[transition-state theory on r²SCAN+rVV10] bare Cu(111), H2 adsorbed on a full inhibitor layer of butanoic acid (bound by nPrCOOH → C4H7O2* + ½ H2; 6.1 per nm²), 1.48 nm² cell, gas at 10 Pa (remark: this method missed its lab check on layers' densities and losses): log10 of the equilibrium fractional coverage by the intact molecule at 250 °C, ignoring reactions = -9.8